r2SCAN+rVV10 predicts that InS [P6_3mc] has a shear modulus of 17 GPa and an elastic modulus (E) of 44 GPa.
r²SCAN predicts that CuFeSc2 [Fm-3m] has a shear modulus of 35 GPa and an elastic modulus (E) of 93 GPa.